Simulation summary

We ran PBEsol on a kink in the step along [1-11] on the (110) surface of Ta (Im-3m) (unreconstructed, from the vicinal (13 11 -4) surface with kinks 9.5 Å apart and terraces 9.6 Å wide, for the Ta atom with 7 neighbours within 3.41 Å) and found that its outward displacement from the bulk site (normal to the vicinal surface) is -0.29 Å, its mean change in its bond lengths from the bulk is -4.8 % and its centre of its occupied d states (relative to the Fermi level) is -1.49 eV.

We ran PBEsol on the [11-2]-oriented open step edge on the (111) face of Pt (Fm-3m) (stepped (465) face without reconstruction, monolayer steps, 13.8 Å terrace width, 10-coordinate Pt atom counting bonds up to 3.32 Å) and found that its outward displacement from the bulk site (normal to the vicinal surface) is 0.22 Å, its mean change in its bond lengths from the bulk is 1.0 % and its centre of its occupied d states (relative to the Fermi level) is -2.78 eV.

When the (11-20) surface of TaN (P-62m) (ε-phase structure, 15.6 Å slab, relaxed in the 1×1 cell, cut between atomic planes 1.58 Å apart, with N outermost on one side and Ta on the other, on the side cut with N outermost, for the outermost N atom) is calculated with r²SCAN (remark: may depend on the slab's thickness; r2SCAN probably overstates the clean faces' magnetism; the clean faces are a reconstruction, which may need heat to form), the outward displacement from the bulk site is -0.39 Å, the lateral displacement from the bulk site is 0.28 Å, the Bader charge is -1.56 e and the shortest N-Ta distance is 2.171 Å.

We ran r²SCAN on a (111)-oriented surface of ZnTe (zinc telluride) (F-43m) (Te termination, Zn site 0.89 Å deeper than the outermost atom, 21.2 Å slab with Zn-terminated back face, cleaved at a 2.65 Å interplanar gap, geometry optimized with 1×1 periodicity) (remark: may depend on the slab's thickness) and found that its outward displacement from the bulk site is 0.11 Å, its lateral displacement from the bulk site is 0.02 Å, its Bader charge is 0.56 e and its shortest Zn-Te distance is 2.65 Å.

We ran r²SCAN on a (10-11)-oriented surface of VSi2 (vanadium silicide) (P6222) (C40 structure, 16.7 Å slab, relaxed in the 1×1 cell, a corrugated cut whose sides interlock by 0.03 Å, with Si outermost on both sides, for the V atom 1.05 Å below the outermost atom) (remark: r2SCAN probably overstates the clean faces' magnetism) and found that its outward displacement from the bulk site is -0.03 Å, its lateral displacement from the bulk site is 0.10 Å, its Bader charge is 0.88 e and its shortest V-Si distance is 2.44 Å.

We ran r²SCAN on an intermetallic CuAu(111) slab (P4/mmm) (L1₀, 15.6 Å slab relaxed in a 1×1 surface cell, cleaved between planes 2.23 Å apart, mixed Cu/Au termination on both faces, Cu atom 0.12 Å below the outermost atom) and found that its outward displacement from the bulk site is -0.06 Å, its lateral displacement from the bulk site is 0.14 Å, its Bader charge is 0.31 e and its shortest Cu-Au distance is 2.673 Å.

We ran r²SCAN on a (0001)-oriented surface of PtCoO2 (platinum cobalt oxide) (R-3m) (delafossite structure, 17.8 Å slab, relaxed in the 1×1 cell, cut between atomic planes 2.00 Å apart, with O outermost on one side and Pt on the other, on the side cut with O outermost, for the Co atom 0.88 Å below the outermost atom) (remark: r2SCAN probably overstates the clean faces' magnetism) and found that its outward displacement from the bulk site is 0.04 Å, its lateral displacement from the bulk site is 0.01 Å, its Bader charge is 1.52 e, its shortest Co-O distance is 1.853 Å and its atomic magnetic moment is 0.24 μB.

When the (10-10) surface of Pd2Al3 (P-3m1) (D513 structure, 18.2 Å slab, relaxed in the 1×1 cell, cut between atomic planes 1.22 Å apart, with Al outermost on one side and Pd and Al on the other, on the side cut with Al outermost, for the Pd atom 1.08 Å below the outermost atom) is calculated with r²SCAN, the outward displacement from the bulk site is 0.07 Å, the lateral displacement from the bulk site is 0.07 Å, the Bader charge is -2.75 e and the shortest Pd-Al distance is 2.398 Å.